Simulation summary

According to hybrid DFT (HSE06), BaCaAsF(101) (P4/nmm) (8.4 Å film) (remark: doubtful: the cells may differ in a second way, such as a distortion that only some of them made, so their differences needn't come from the stated change) has a VBM depth below vacuum of 3.74 eV. According to hybrid DFT (HSE06), beryllium hydride(110) (I-42d) (8.3 Å film) has a VBM depth below vacuum of 8.43 eV. At the HISS level, the (010) surface of Tl5BiTe4 (C2/m) (9.0 Å film) shows a VBM depth below vacuum of 4.72 eV. At the DFT (PBEsol) level, Ag₂CdSiSe₂Te₂(110) (Fmm2) (9.1 Å film) shows a VBM depth below vacuum of 5.26 eV. At the HISS level, the (110) surface of Ag2ZnF5 (Cmcm) (8.0 Å film) shows a VBM depth below vacuum of 7.95 eV. According to MVS, an ultrathin sheet of germanium monoxide (Imm2) (4 layers) has a VBM depth below vacuum of 6.16 eV. According to r2SCAN+rVV10, the (100) surface of Cu2GeSSe2 (Cmc21) (11.5 Å film) has a VBM depth below vacuum of 4.93 eV. According to hybrid DFT (HSE06), ordered In₀.₇₅Ga₀.₂₅P(100) (I-42m) (11.5 Å film) has a VBM depth below vacuum of 5.70 eV. According to HSE12, ordered InP₀.₇₅As₀.₂₅(11-20) (R3m) (6.3 Å film) has a VBM depth below vacuum of 5.67 eV. At the HSE12s level, an ultrathin sheet of ordered In₀.₆₂₅Ga₀.₃₇₅Te₀.₅Se₀.₅ (Cm) (2 layers) (remark: doubtful) shows a VBM depth below vacuum of 5.46 eV. At the HSE06+D3 level, an ultrathin sheet of As₂OS₂ (P1) (2 layers) shows a VBM depth below vacuum of 6.15 eV. At the r2SCAN+D3(BJ)-ATM level, the (100) surface of RbLi2F3 (I4/mmm) (3.9 Å film) shows a VBM depth below vacuum of 7.26 eV. According to DFT (PBEsol), ordered CsCuS₀.₅Se₀.₅(010) (Amm2) (10.7 Å film) has a VBM depth below vacuum of 2.25 eV. At the HSE06@PBE level, tetragonal CsAuBr₃ perovskite(100) (11.5 Å film) shows a VBM depth below vacuum of 6.71 eV. According to DFT (r2SCAN), KNa₂VSe₄(100) (I-42m) (7.5 Å film) has a VBM depth below vacuum of 5.91 eV. According to N12, PbCd₂ZnSe₄(010) (Cm) (6.4 Å film) has a VBM depth below vacuum of 5.00 eV. According to sX-LDA, HfTeH₂(11-20) (R3m) (5.3 Å film) has a VBM depth below vacuum of 5.37 eV. At the DFT (r2SCAN) level, a Se atom occupying a Br lattice site (SeBr) (next to 2 Ca and 1 Mn) in a sheet of Ca₂MnBr₆ (1 in 18) (remark: doubtful) shows a VBM depth below vacuum of 6.73 eV. At the DFT-LDA level, lead dioxide(001) (Pnma) (8.5 Å film) (remark: doubtful: the cells may differ in a second way, such as a distortion that only some of them made, so their differences needn't come from the stated change) shows a VBM depth below vacuum of 8.28 eV. According to PBEsol+D3(BJ), LuBiO₄(010) (C2/c) (16.4 Å film) has a VBM depth below vacuum of 7.02 eV. According to hybrid DFT (HSE06), ordered Li₂S₀.₅Se₀.₅(101) (P4/mmm) (13.4 Å film) has a VBM depth below vacuum of 5.16 eV. At the hybrid DFT (HSE06) level, the (010) surface of Y2NiGe (P21/m) (4.1 Å film) (remark: doubtful: this k-mesh is coarse for a metal) shows a VBM depth below vacuum of 3.02 eV. At the MS-PBEl level, a sheet of Ga2TeS (remark: doubtful) shows a VBM depth below vacuum of 4.83 eV. At the AM05 level, ordered Mg₀.₅Zn₀.₅S₀.₅Se₀.₅(10-10) (P6₃mc) (6.9 Å film) shows a VBM depth below vacuum of 5.94 eV. According to hybrid DFT (HSE06), a (110) film of Cs2TlVF6 (about 13 Å thick) has a VBM depth below vacuum of 5.06 eV. According to DFT (PBEsol), ordered Ga₀.₄Al₀.₆As₀.₂Sb₀.₈(010) (Cm) (8.6 Å film) has a VBM depth below vacuum of 4.85 eV. At the hybrid DFT (HSE06) level, a (100)-oriented film of HgTlCl (about 9 Å thick (on the ordered crystal's own axes), with Br for the outermost Cl) shows a VBM depth below vacuum of 5.25 eV. According to r2SCAN+D3(BJ), AgBiSF₂(110) (Cmcm) (11.0 Å film) has a VBM depth below vacuum of 6.07 eV. At the hybrid DFT (HSE06) level, ordered In₀.₂Ga₀.₈P₀.₂As₀.₈(100) (Imm2) (8.1 Å film) shows a VBM depth below vacuum of 5.31 eV. At the HSE03 level, In₂GaP₂As(010) (Cm) (10.2 Å film) shows a VBM depth below vacuum of 5.41 eV. According to HISS, MgZn₂S₂Te(100) (Imm2) (8.0 Å film) has a VBM depth below vacuum of 6.04 eV. At the DFT-LDA level, an ultrathin sheet of ReSTe (P-1) (1 layer) shows a VBM depth below vacuum of 5.26 eV.